Calculated properties

| crystal | symmetry | theory | remark | result | measured |
|---|---|---|---|---|---|
| Pr2Fe3Co6Si9 | I4/mmm | DFT-r2SCAN | 4f moments left out; the magnetic order is undecided | largest atomic moment 0.70 μB; magnetisation 0.11 T; size of the spin polarisation at Fermi level 30 %; lead of parallel spins over the best other order 2 meV per magnetic atom | - |
| TmFeO3 | Pnma | DFT-HSE06 | 4f moments left out | largest atomic moment 3.97 μB; magnetisation 0.00 T; lead of parallel spins over the best other order -186 meV per magnetic atom | saturation magnetisation 0.014 T (orthoferrite, weak net moment) |
| CsNiBr3 (cesium nickel tribromide) | #194 | DFT-r2SCAN | - | largest atomic moment 1.55 μB; magnetisation 0.00 T; lead of parallel spins over the best other order -5 meV per magnetic atom | - |
| ScGdB4C4 | #83 | DFT-r2SCAN | - | largest atomic moment 6.97 μB; magnetisation 0.00 T; size of the spin polarisation at Fermi level 0.0 %; lead of parallel spins over the best other order -1 meV per magnetic atom | - |